V3W3RhGa (R3); PET-OMat-S (machine-learned potential); bulk modulus K 226 GPa
C4H12P10S8 (P-1); rVV10; bulk modulus K 16 GPa